Calculated properties

compound & symmetry & system & expt. & method & remark & specific surface energy [J/m^2] \\
\hline
(21$\bar{3}$0) hexagonal KCo$_{2}$Al$_{9}$ surface & P6/mmm & treated as non-magnetic & - & r²SCAN & - & 1.4 \\
(111) cubic Ag$_{2}$Ru$_{2}$O$_{7}$ surface & Fd$\bar{3}$m & - & - & r²SCAN & - & 1.0 \\
Cu3TaTe4 & P-43m & (111) surface & - & r²SCAN+rVV10 & may be polar & 0.8 \\
(111) sodalite-type silica surface & - & - & SiO2 (amorphous): mean surface energy = 0.259 J/m² (296 K, surface enthalpy, dried precipitated silica gel, heat of solution calorimetry) & r²SCAN & may be polar & 2.2 \\
(120) tetragonal Li$_{7}$TlGa$_{8}$Te$_{16}$ surface & P$\bar{4}$ & - & - & r²SCAN & - & 0.4 \\
(100) triclinic Ga$_{9}$As$_{8}$N surface & P1 & - & - & r²SCAN & - & 0.8 \\
CoB & Pnma & (210) surface, no spin & - & r²SCAN & - & 2.4 \\
(131) orthorhombic KEr$_{2}$CuS$_{4}$ surface & Cmcm & - & - & r²SCAN & - & 0.6 \\